| formula | system | functional | remark | result |
|---|---|---|---|---|
| pristine (111) facet of Cu | ordered monolayer of the phosphonic acid C6H7O3P (R-PO(OH)2 → RPO3H* + ½ H2, R = phenyl), surface density 3.64 molecules per nm², 1 in each cell | BEEF-vdW on rev-vdW-DF2 geometries | this kind of calculation missed its lab check; such changes were mostly too negative | work function difference (coated minus uncoated) -1.16 eV |
| pristine (110) facet of W | ordered monolayer of the phosphonic acid C10H6F17O3P (R-PO(OH)2 → RPO3H* + ½ H2, R = 1H,1H,2H,2H-perfluorodecyl), surface density 3.54 molecules per nm², 1 in each cell | rev-vdW-DF2 | this kind of calculation missed its lab check; such changes were mostly too negative | work function difference (coated minus uncoated) -0.15 eV |
| pristine (110) facet of Mo | ordered monolayer of the sulfonic acid C12H26O3S (R-SO3H → RSO3* + ½ H2, R = dodecyl), surface density 4.09 molecules per nm², 2 in each cell | BEEF-vdW on rev-vdW-DF2 geometries | this kind of calculation missed its lab check; such changes were mostly too negative | work function difference (coated minus uncoated) -2.71 eV |
| clean monoclinic HfO2(-111) | ordered monolayer of the phosphonic acid C2H7O3P (R-PO(OH)2 → RPO3H* + H*, R = ethyl, H* on a surface anion), surface density 2.29 molecules per nm², 1 in each cell | BEEF-vdW on rev-vdW-DF2 geometries | this kind of calculation missed its lab check; such changes were mostly too negative; protons moved, so the layer isn't quite the equation's product | work function shift ΔΦ on coating (vacuum-level step, excluding band bending) -1.29 eV |